formula  space group  system  method  remark  result
AlNi2Lu2  No. 71  r2SCAN-relaxed structure, a < b < c  HSE06 + Boltzmann transport with a constant relaxation time  the same calculation in r2SCAN missed its lab check on Hall coefficients for a constant mean free path; so anisotropic that a polycrystal's value can lie far from the mean  ordinary weak-field Hall coefficient at 295 K (negative if electron-like) (field along a) -5.08 ×10⁻¹⁰ m³/C; ordinary weak-field Hall coefficient at 295 K (negative if electron-like) (field along b) 2.47 ×10⁻¹⁰ m³/C; ordinary weak-field Hall coefficient at 295 K (negative if electron-like) (field along c) 1.85 ×10⁻¹⁰ m³/C; ordinary weak-field Hall coefficient at 295 K (negative if electron-like) (averaged over directions) -0.253 ×10⁻¹⁰ m³/C
the gas-phase ion-pair formation e⁻ + B(vinyl)2 → B(vinyl)⁺ + C2H3⁻ + e⁻  -  -  PBE0-D3(BJ)//ωB97X-D3(BJ)  not checked against measurements  thermochemical threshold energy at 0 K 12.17 eV
amorphous phase of In-Ga-Zn-O with 1:2:1 cation stoichiometry  -  O atom (bonded to 1 In and 2 Ga; 2.97 Å from the defect) at an O vacancy holding two H (charge +2; as one H on metal and a hydroxyl; the missing O was bonded to 1 In, 2 Ga and 1 Zn; nearest metals Ga at 1.7 Å, Ga at 2.2 Å, In at 2.4 Å, Zn at 2.5 Å and Zn at 3.6 Å)  LAK on r²SCAN geometries  such values missed their lab check; a learned potential made the glass  quadrupole coupling C_Q of ¹⁷O 5.66 MHz
interstitially incorporated O2 molecule in amorphous InGaZnO4 prepared by melt quenching at 3 K/ps  -  next to a void, where at charge 0 it settles as molecular O2 in the triplet state, both O atoms lacking bonds to metal cations  DD-PBE0  a learned potential made the glass; not checked against measurements, and a related check on crystals missed; one site in one model; includes a lasting rearrangement of the glass  effective correlation energy U 0.25 eV
4H-SiC  -  Mn_Si center, hexagonal Si site, spin moment 2 μB in charge state +1 and 3 μB in charge state 0  DFT-HSE06  such values missed their lab check  emission width at 0 K (electron capture at charge +1) 0.42 eV; emission width at 0 K (hole capture at charge 0) 0.37 eV
LiTaO3  R3c  LiNbO3-type structure, in tension along [10-1-1], other stresses relaxed  DFT-r2SCAN  -  transverse strain (along [-12-10], at 1% tensile strain) -0.2 %; transverse strain (along [-12-10], at 2.5% tensile strain) -0.5 %; transverse strain (along [-12-10], at 5% tensile strain) -1.0 %; transverse strain (along [-12-10], at 6.2% tensile strain) -1.2 %; transverse strain (along [-12-10], at 7.5% tensile strain) -1.4 %; transverse strain (along [-12-10], at 8.8% tensile strain) -1.6 %
dissociation of CH2NH* into CHNH* and H* on the Si-terminated TiSi(210) surface (lattice parameters b < c < a)  -  -  RPBE//rev-vdW-DF2  -  activation barrier from the adsorbed reactant 0.70 eV; energy of the transition state relative to the gas-phase reactant -0.07 eV
gas-phase ion-pair dissociation e⁻ + IrOF → IrO⁺ + F⁻ + e⁻  -  -  B2GP-PLYP-D3(BJ)//ωB97X-D3(BJ)  not checked against measurements  thermochemical threshold energy at 0 K 11.46 eV